amorphous InGaZnO4 of low density (5.53 g/cm³), Zn atom (bonded to 6 O; 3.95 Å from the defect) at an O vacancy (charge 0; the missing O was bonded to 2 In and 1 Ga; nearest metals Ga at 1.8 Å, In at 1.8 Å, In at 2.7 Å, Ga at 2.9 Å and Zn at 3.3 Å) by DFT-r2SCAN (remark: not checked against measurements; a learned potential made the glass; with the core hole its sign may differ) -> initial-state Zn 1s binding-energy shift (relative to its element's mean in the defect-free film) -0.92 eV, initial-state Zn 1s binding-energy shift (relative to the same atom without the defect) -0.20 eV